Simulation summary

α-quartz GeO₂ (P3₁21), V(Ge)–V(O) pair, charge +1, spin 1/2, about C1 symmetry, nucleus: Ge with 4 O at 1.74 to 1.75 Å, 4.42 Å from the atom with the most spin by r2SCAN on HSE06 geometries -> CQ(⁷³Ge) 6.22 MHz, spin density integrated over the atom's Voronoi cell -0.001 electrons
monoclinic ZrO2 (P21/c), Ge on Zr's site next to Sr on Zr's site, charge -1, spin 1/2, about C1 symmetry, nucleus: Ge with 6 O at 1.85 to 2.05 Å, part of the defect, 2.92 Å from the atom with the most spin by DD-PBE0 on HSE06 geometries (remark: this charge is never the stable one) -> CQ(⁷³Ge) 8.90 MHz, spin density integrated over the atom's Voronoi cell -0.005 electrons
hexagonal La₂O₃ (P3̄m1), Ge(La)–Oᵢ pair, charge 0, spin 1/2, about C1 symmetry, nucleus: Ge with 4 O at 1.76 to 1.78 Å, part of the defect, 3.1 Å from the atom with the most spin by HSE06 (remark: this charge is never the stable one) -> CQ(⁷³Ge) -11.5 MHz, quadrupole asymmetry parameter 0.77, spin density integrated over the atom's Voronoi cell -0.003 electrons, spin-up minus spin-down s occupation in the atom's PAW sphere -0.003 electrons, atomic p spin population ρp (PAW sphere) -0.005 electrons, integrated d spin density inside the atomic PAW sphere 0.003 electrons